First-principles data

According to HSE06, Zn vacancy in Mg2HgZnS4 (I-42m) (remark: further charges may be stable) has a transition level above valence band (+4/+2) of 0.06 eV, a transition level below conduction band (+4/+2) of 2.73 eV, a transition level above valence band (+2/0) of 0.95 eV, a transition level below conduction band (+2/0) of 1.84 eV, a transition level above valence band (0/-2) of 1.52 eV and a transition level below conduction band (0/-2) of 1.27 eV.
According to HSE06, interstitial Cd in Cd3ZnO4 (Pmn21) (remark: further charges may be stable) has a transition level above valence band (+2/+1) of 1.26 eV, a transition level below conduction band (+2/+1) of 0.05 eV, a transition level above valence band (+1/0) of 1.29 eV and a transition level below conduction band (+1/0) of 0.01 eV.
According to HSE06, a missing vanadium atom (Va(V)) in beta-VAgO3 (Cm) (2a (0.87, 0, 0.3)) (remark: further charges may be stable) has a transition level above valence band (-1/-2) of 2.23 eV, a transition level below conduction band (-1/-2) of 0.62 eV, a transition level above valence band (-2/-4) of 2.60 eV and a transition level below conduction band (-2/-4) of 0.25 eV.
At the HSE06 level, Mn incorporated on the Au sublattice (Mn(Au)) in orthorhombic AuK2P (Cmcm) shows a transition level above valence band (+1/0) of 0.80 eV and a transition level below conduction band (+1/0) of 0.69 eV.
According to DD-RSH-CAM, a missing O atom (v(O)) in β-MoMgO4 (Wyckoff 8j, x = 0.14, y = 0.36, z = 0.61) has a transition level above valence band (+2/+1) of 4.03 eV, a transition level below conduction band (+2/+1) of 3.16 eV, a transition level above valence band (+1/0) of 4.95 eV and a transition level below conduction band (+1/0) of 2.24 eV.
At the r2SCAN+rVV10 with HSE06 band edges level, Br incorporated on the S sublattice (Br(S)) in β-GaS shows a transition level above valence band (+1/0) of 1.65 eV, a transition level below conduction band (+1/0) of 0.75 eV, a transition level above valence band (0/-1) of 1.86 eV and a transition level below conduction band (0/-1) of 0.54 eV.
At the HSE06 level, a missing H atom (v(H)) in rhombohedral PtRbCsH2 (R3m) (3a (0, 0, 0.83)) shows a transition level above valence band (+1/0) of 1.42 eV, a transition level below conduction band (+1/0) of 1.81 eV, a transition level above valence band (0/-1) of 3.14 eV and a transition level below conduction band (0/-1) of 0.09 eV.
According to r2SCAN with HSE06 band edges, O vacancy in Sr3ZnPtO6 (R-3c) (remark: further charges may be stable) has a transition level above valence band (+2/+1) of 0.39 eV, a transition level below conduction band (+2/+1) of 4.01 eV, a transition level above valence band (+1/0) of 1.34 eV and a transition level below conduction band (+1/0) of 3.05 eV.
At the DD-RSH-CAM level, Li incorporated on the Zn sublattice (Li(Zn)) in tetragonal ordered Mg0.5Zn0.5Te (P-4m2) (remark: further charges may be stable) shows a transition level above valence band (0/-1) of 0.21 eV and a transition level below conduction band (0/-1) of 2.92 eV.
According to PBE0, Ti incorporated on the Al sublattice adjacent to Si incorporated on the Al sublattice (Ti(Al)–Si(Al)) in wurtzite AlN (P6_3mc) (remark: at or just beyond a band edge in HSE06) has a transition level above valence band (-1/-2) of 6.08 eV and a transition level below conduction band (-1/-2) of 0.24 eV.
At the r2SCAN with HSE06 band edges level, interstitial N in Mg3BiN (Pm-3m) shows a transition level above valence band (0/-1) of 0.47 eV and a transition level below conduction band (0/-1) of 0.79 eV.
At the r2SCAN+rVV10 with HSE06 band edges level, Sb incorporated on the Se sublattice (Sb(Se)) in monoclinic Sr2Si2Se5 (P2_1/c) (Wyckoff 4e, x = 0.09, y = 0.08, z = 0.94) shows a transition level above valence band (+1/0) of 1.06 eV, a transition level below conduction band (+1/0) of 1.79 eV, a transition level above valence band (0/-1) of 1.29 eV and a transition level below conduction band (0/-1) of 1.56 eV.
At the DD-RSH-CAM level, O vacancy in rutile GeO2 (P42/mnm) (remark: further charges may be stable) shows a transition level above valence band (+2/0) of 3.75 eV and a transition level below conduction band (+2/0) of 1.45 eV.
At the r2SCAN with HSE06 band edges level, Ga on Sn's site in pyrite-type SnO2 (Pa-3) shows a transition level above valence band (+2/+1) of 0.88 eV, a transition level below conduction band (+2/+1) of 1.69 eV, a transition level above valence band (+1/0) of 0.94 eV, a transition level below conduction band (+1/0) of 1.63 eV, a transition level above valence band (0/-1) of 1.00 eV and a transition level below conduction band (0/-1) of 1.57 eV.
According to HSE06, Mg incorporated on the In sublattice (Mg(In)) in orthorhombic In2Se3 (Imm2) (remark: further charges may be stable) has a transition level above valence band (0/-1) of 0.36 eV and a transition level below conduction band (0/-1) of 0.78 eV.
According to HSE06, Mg incorporated on the Al sublattice (Mg(Al)) in cubic ordered Ga0.25Al0.75As (P-43m) has a transition level above valence band (0/-1) of 0.07 eV and a transition level below conduction band (0/-1) of 1.82 eV.
According to HSE06, Sb incorporated on the Sn sublattice (Sb(Sn)) in TlI-type SnS (remark: By its imaginary polar vibration the perfect crystal would distort at 0 K, and these numbers are for the undistorted form) has a transition level above valence band (+1/0) of 0.56 eV and a transition level below conduction band (+1/0) of 0.00 eV.
At the HSE06 level, a native Ca interstitial (Ca(i)) in trigonal CaAs2O6 (P-31m) (remark: further charges may be stable) shows a transition level above valence band (+2/0) of 3.97 eV and a transition level below conduction band (+2/0) of 1.74 eV.
At the PBE0 level, Si on Al's site next to Zr on Al's site in alpha-Al2O3 (R-3c) (remark: some electrons of Si_Al–Zr_Al(-3) may be the host's own) shows a transition level above valence band (-2/-3) of 8.06 eV.
According to r2SCAN with HSE06 band edges, a Mg-on-Ge antisite defect (Mg(Ge)) in tetragonal MgGeN2 (I-42d) (remark: further charges may be stable) has a transition level above valence band (-1/-2) of 1.83 eV and a transition level below conduction band (-1/-2) of 2.13 eV.
According to r2SCAN with HSE06 band edges, a missing Te atom (v(Te)) in monoclinic Te2O5 (P2_1) (2a (0.14, 0, 0.38)) (remark: further charges may be stable) has a transition level above valence band (+2/+1) of 1.50 eV, a transition level below conduction band (+2/+1) of 1.67 eV, a transition level above valence band (+1/0) of 1.72 eV, a transition level below conduction band (+1/0) of 1.45 eV, a transition level above valence band (0/-2) of 2.08 eV and a transition level below conduction band (0/-2) of 1.08 eV.
At the r2SCAN+rVV10 with HSE06 band edges level, In vacancy in ZnIn2Se2S2 (P1) (site 1a at 0.5 0.49 0.0) shows a transition level above valence band (+3/+2) of 0.04 eV, a transition level below conduction band (+3/+2) of 2.15 eV, a transition level above valence band (+2/+1) of 0.26 eV, a transition level below conduction band (+2/+1) of 1.93 eV, a transition level above valence band (+1/-1) of 0.95 eV and a transition level below conduction band (+1/-1) of 1.23 eV.
According to PBE0, La incorporated on the Ca sublattice adjacent to La incorporated on the Ca sublattice (La(Ca)–La(Ca)) in alpha-CaF2 has a transition level above valence band (+2/+1) of 8.05 eV and a transition level above valence band (+1/0) of 8.38 eV.
At the HSE06 level, a H interstitial defect (H(i)) in orthorhombic SnBa2 (Pnma) (remark: further charges may be stable) shows a transition level above valence band (+1/-1) of 0.01 eV and a transition level below conduction band (+1/-1) of 0.35 eV.